DFT results

## cubic RuTa₃ (Pm3̄n, no. 223)
r2SCAN meta-GGA results
density: 15.80 g/cm³
mean distance to the nearest neighbour: 2.643 Å
lattice constant a: 5.135 Å
mean distance from the Ta site to its 14 nearest neighbours: 2.984 Å

## tetragonal Co₄GeSi (P4/mmm, no. 123)
DFT (PBEsol) results
density: 7.586 g/cm³
mean distance to the nearest neighbour: 2.267 Å
lattice constant a: 3.725 Å
lattice constant c: 5.309 Å
mean distance from the Co site to its 4 nearest neighbours: 2.287 Å

## trigonal HfPt₃S₆Se₂ (P3m1, no. 156)
r2SCAN+D3(BJ) results
density: 7.603 g/cm³
mean distance to the nearest neighbour: 2.450 Å
lattice constant a: 3.607 Å
lattice constant c: 21.59 Å
mean distance from the Hf site to its 6 nearest neighbours: 2.535 Å

## MgPbZnSe3 (P3m1)
HSE06 hybrid DFT results
density: 5.113 g/cm³
mean distance to the nearest neighbour: 2.585 Å
lattice constant a: 4.179 Å
lattice constant c: 11.46 Å
mean distance from the Pb site to its 4 nearest neighbours: 2.951 Å